Calculated properties

* Nb3 P1 (#86), spin-restricted: DFT (r2SCAN) calculated band gap 0.00 eV; vs experiment: Nb3 P1 (Ti3P type (tP32), P42/n): band gap 0 eV (a metal, no gap)
* Cu1 In2 Li1 Te4 (#82): hybrid DFT (HSE06) calculated band gap 1.52 eV
* Hf1 S4 Sr2 (#61): hybrid DFT (HSE06) calculated band gap 2.43 eV
* Cd4 Mg1 Te5 (#82): DFT (r2SCAN) calculated band gap 1.54 eV